NiO, ultrathin sheet / RPBE / work function: 4.4 eV
TaNbSb2 (Imm2, #44) / PBE / minimum optical phonon frequency ω_min at the Γ point (imaginary modes negative): 100.2 cm⁻¹
Pb5SSeTe3 (I4mm), +1.6% uniaxial strain along [001] / PBE / mean transverse normal strain: -0.160 %
VAsBr (Cmmm), at 1 GPa / MACE-MPA-0 (machine-learned potential) (remark: doubtful: it relaxed to a cell whose proportions differ from the given one's by over 8%) / cell volume per atom: 23 Å³/atom